DFT results

With DD-PBE0 on HSE06 geometries, we obtain for the Cd_Ge defect in rutile germanium dioxide (charge -1, spin 1/2, about D2h symmetry, nucleus: Ge with 6 O at 1.79 to 1.93 Å, 3.48 Å from the atom with the most spin, mean of 4 alike) a quadrupole coupling eQVzz/h of ⁷³Ge of 41.4 MHz and a net spin on the atom (in its Voronoi cell) of 0.000 electrons.
With BEEF-vdW on rescaled rev-vdW-DF2 geometries, we obtain for interstitial oxygen just below the rhodium (111) surface (14.2 O/nm² adlayer (8 per cell), weakest-bound atom placed in its most stable position at most 2.15 Å beneath the surface, all others adsorbed) (remark: the same calculation in rev-vdW-DF2 missed its lab check on pure metals) an energy relative to O on the surface of 1.29 eV.
With r2SCAN on r2SCAN+rVV10 geometries, we obtain for the reaction Si-O + CH3OH → Si-OCH3 + H-O of one molecule with one Si-O bond in amorphous Zn2SiO4 (at one 1.62 Å bond picked as typical, with the attacked Si bonded to 4 O, and the leaving O to 1 Si and 2 Zn at angles of 120° and 141° to the bond) (remark: the same calculation in r2SCAN+rVV10 missed its lab check on reaction energies; a learned potential made the glass; other bonds change too; the search is unsure in glasses with a metal) a reaction energy (from the free gas and the empty glass, negative if favourable) of 2.05 eV.
With ωB97X-D3(BJ), we obtain for the reactant complex of the gas-phase protolysis TiCp(OH)Cl2 + H2O → TiCp(OH)2Cl + HCl (singlet) an entropy at 298 K and 1 bar relative to the separated reactants of -132.5 J/(mol K) and a total Hirshfeld charge on the first reactant's atoms of -0.07 e.
Calculations on the Zr_Y defect in cubic yttrium oxide (yttrium site having 6 oxygen neighbours, mean distance 2.28 Å, excess of spin-up over spin-down worth 0 μB at charge +1 and 1 μB at charge 0, charge +1 relaxed to a metastable form) with DD-r2SCAN + one-dimensional multiphonon theory with HSE06 coupling (remark: from an extrapolated curve; near or past the s-wave limit, so it only shows fast capture; such values missed their lab check badly, and real capture can be far faster) yield a direct multiphonon capture cross-section at 300 K (electron capture at charge +1) of 4.4e-13 cm².
With r2SCAN-D4/SMD//B3LYP-D4, we obtain for the aqueous cleavage of the Si-O bond of SiF2-O in the ring SiF2O(SiH2O) (a cluster model of strained SiO2) by water (helped by H3PO4) (3 further explicit waters, etchant at 1 mol/L, associative path) (remark: this method missed its lab check; the change with temperature is unreliable; rough, as its top isn't a saddle) a log10 of the Eyring rate per bond in s⁻¹ (80 °C, 1 mol/L of etchant) of 7.7 and a log10 of the Eyring rate per bond in s⁻¹ (160 °C, 1 mol/L of etchant) of 7.1.
With B3LYP-D4/C-PCM, we obtain for the first transition state in the aqueous cleavage of the Si-C bond of SiH-CH2 at a corner of the cage Si4(CH2)6, whose other corners bear H (a cluster model of SiC) by OH⁻ (3 further explicit waters, etchant at 1 mol/L, direct path with no adduct; at this point: Si-O forms and Si-C breaks) a Si-C distance (bond to the leaving group) of 2.772 Å, a magnitude of the imaginary frequency of 242 cm-1, a Si-O distance (forming bond) of 1.755 Å and an angle between the forming bond and the bond to the leaving group of 171 degrees.
Calculations on the F-43m AlP host with selenium incorporated at 3.12% of the phosphorus lattice positions (7.6×10²⁰ cm⁻³) (non-SOC calculation, ordered array of neutral impurities, host at its undoped r2SCAN lattice constants) with LAK on r2SCAN geometries (remark: not checked against measurements) yield a band velocity relative to the undoped band's (corrected for the array's band folding, at the Fermi surface) of 1.01, a spectral weight kept by the unfolded band (at the Fermi surface) of 91 %, a share of the band on Se (at the Fermi surface) of 2.9 % and a share of the band on the replaced atom before doping (at the Fermi surface) of 1.4 %.
Calculations on Ga2O3 in R-3c (corundum-type structure, in shear on (0001) along [2-1-10], other stresses relaxed) with r2SCAN yield a strain energy (at 1.4% shear strain) of 0.5 meV/atom, a strain energy (at 3.5% shear strain) of 3.2 meV/atom, a strain energy (at 7% shear strain) of 12.3 meV/atom, a strain energy (at 10.5% shear strain) of 26.8 meV/atom, a strain energy (at 12.2% shear strain) of 35.5 meV/atom and a strain energy (at 14% shear strain) of 45.1 meV/atom.
With r2SCAN+rVV10, we obtain for a gain peak (mostly the antisymmetric C-H stretch of CH3 bonded to O; the lower in wavenumber of 2 such) in the infrared difference spectrum (after less before, reacting groups only, field normal to the surface, 20 cm-1 line width) of the step Si-H* + SiPh(OMe)3 → Si-SiPh(OMe)2* + MeOH on Si(100)-(2×1), with one H on each dimer atom (1.2 nm² cell) (remark: not checked against measurements; the product may have lower forms) an infrared intensity gained (per cell, as that of one line of the same height) of 6.0 km/mol.
With r2SCAN+rVV10, we obtain for the ligand transfer Cl* + CF3COOH → CF3COO* + HCl, which hands CF3COO to a top Hf atom (originally bonded to 4 O and 3 Cl) on chlorinated monoclinic HfO2(-111), with 9.2 Cl per nm² (1.31 nm² cell) (remark: this method missed its lab check on barriers; a far lower form of the product probably exists; a lower path may exist; includes the strain of a crowded layer) a reverse barrier (from the adsorbed products) of 1.09 eV.
With r2SCAN, we obtain for Os migration by the vacancy mechanism in ZrC in Fm-3m (on Zr's site, paired with a vacancy of Zr, rich limits set by the pure elements or spontaneous vacancies, ignoring other compounds) (remark: this method missed its lab check; a lower path may be missing; diffusion in real samples may be far faster) an activation energy of diffusion with equilibrium vacancies (Zr-rich) of 10.57 eV and an activation energy of diffusion with equilibrium vacancies (C-rich) of 9.42 eV.
Calculations on SiCl₃I(ads) → SiCl₂I(ads) + Cl(ads) on NiSi(010) (Ni/Si termination, b < a < c) with RPBE//rev-vdW-DF2 (remark: only an estimate, as no saddle converged; the reactant is unbound in this method, so this means little) yield an activation barrier from the adsorbed reactant of 0.29 eV.
Calculations on a surface O atom (bonded to 2 Zn, and to In of the adsorbate; 0.1 Å above the adsorbate-free surface's top heavy atom) beside the adsorbed product of the step O-InMe(dmp)* + H2O → O-In(OH)(dmp)* + CH4 (earlier: InMe2(dmp) binds at O-H and loses Me as CH4; dmp = 3-dimethylaminopropyl) on hydroxylated wurtzite ZnO(0001) surface with 5.6 OH per nm² in bridge sites (surface concentration Γ = 0.92 nm⁻²) with r2SCAN+rVV10 (remark: the slab has an unscreened polarization field; the product may have lower forms) yield a shortest bond length O-Zn of 1.99 Å, a longest bond length O-Zn of 2.05 Å and a bond length O-In (to the adsorbate) of 2.05 Å.
Calculations on Al on Hf's site next to Sc on Hf's site in HfZrO4 in Pc (polar orthorhombic phase, Hf and Zr in alternate (001) planes, charge -1, spin 1/2, about C1 symmetry, nucleus: O with 1 Al at 1.91 Å, 1 Zr at 2.33 Å and 1 Sc at 2.58 Å, with the most spin) with HSE06 (remark: this charge is never the stable one) yield a net p spin on the atom (in its PAW sphere) of 0.633 electrons.
With r2SCAN+rVV10//rev-vdW-DF2, we obtain for the surface reaction Ru(acac)3(ads) → Ru(acac)2(ads) + acac(ads) on Ru(101̄5) at an initial B coverage of 10.6 nm⁻² (1.69 nm² cell, acac: acetylacetonate) (remark: the same calculation in rev-vdW-DF2 missed its lab check on clean surfaces' barriers; the surface itself rearranges; the search may have missed a lower arrangement of the layer; the clean surface was searched harder than the layer; DFT didn't follow the whole path; it binds differently on the clean surface) an energy of the transition state less that on the clean surface, both relative to the gas of 2.83 eV.
Calculations on a Zn atom (bonded to 4 O at 1.87 to 2.05 Å) in amorphous InGaZnO_x (In/Ga/Zn molar ratio 3/1/1) (quenched sample no. 7, free of defects) with HSE06 on r2SCAN geometries (remark: such values missed their lab check; a learned potential made the glass) yield a quadrupole coupling C_Q of ⁶⁷Zn of -28.1 MHz.
With RPBE//rev-vdW-DF2, we obtain for RhCl(CO)₂ on Al/Rh-terminated RhAl(110) with 5.9 preadsorbed Cl atoms/nm² (periodic surface cell of 1.01 square nanometres) (remark: the same calculation in rev-vdW-DF2 missed its lab check on clean surfaces; an adsorbed state may be short-lived; it may split as it lands) a change in adsorption energy from the clean surface (positive if weaker) of 1.65 eV.
With ωB97M-V//ωB97X-D3(BJ), we obtain for the product complex of the gas-phase protolysis Ta((CH3)3CN)(N(CH3)2)3 + CH3OH → Ta((CH3)3CN)(N(CH3)2)2(CH3O) + HN(CH3)2 (singlet state) (remark: not checked against measurements) an enthalpy at 298 K relative to the separated reactants of -115.6 kJ/mol.
With LAK on r2SCAN geometries, we obtain for cubic ZnS (F-43m) with I on 1.56% of the S sites (4.0×10²⁰ cm⁻³) (periodic array of neutral dopants, at the undoped r2SCAN lattice, no spin-orbit coupling) (remark: not checked against measurements) a shift of the valence band edge on doping (aligned at the host's cores) of -0.013 eV, a spectral weight kept by the valence band edge of 98 %, a share of the valence band edge on I of 0.7 %, a shift of the conduction band edge on doping (aligned at the host's cores) of -0.014 eV, a spectral weight kept by the conduction band edge of 98 % and a share of the conduction band edge on I of 0.4 %.
With r2SCAN+rVV10, we obtain for Te on Se's site in As2Se3 in C2/m (on the 4i site with 3 As neighbours at a mean 2.62 Å) a Bader charge of the Te atom (defect charge 0) of -0.01 e.
Calculations on polar orthorhombic (Pca21) HfO₂ with N on 3.12% of the anion sites and compensating vacancies on 1.56% of the O sites ((111) film at -2% biaxial strain, Hf32O61N2 cell, lowest unconstrained path found for polarization reversal in 32 formula units) with PBEsol (remark: not checked against measurements) yield a switching barrier of 39.4 meV per formula unit.
Calculations on a Ga atom (bonded to 4 O at 1.84 to 1.87 Å) (the higher in coupling of 2 such) in amorphous InGaZnO_x (In/Ga/Zn molar ratio 2/3/1) (quenched sample no. 5, free of defects) with HSE06 on r2SCAN geometries (remark: such values missed their lab check; a learned potential made the glass) yield a quadrupole coupling C_Q of ⁷¹Ga of -4.8 MHz.
With r2SCAN+rVV10, we obtain for the reaction Zr-O + H2 → Zr-H + H-O of one molecule with one Zr-O bond in Zr₂Al₂O₇ glass (pre-reactive complex, one site selected for low E_TS: d(Zr–O) = 2.23 Å, CN(attacked Zr) = 7 O, CN(leaving O) = 3 Zr, angles to the bond 87° and 146°) (remark: a learned potential made the glass; other bonds change too) a Bader charge of the attacked Zr of 2.62 e, a Bader charge of the leaving O of -1.29 e, a Bader charge of the molecule's attacking H of -0.02 e and a Bader charge of the transferred H of -0.01 e.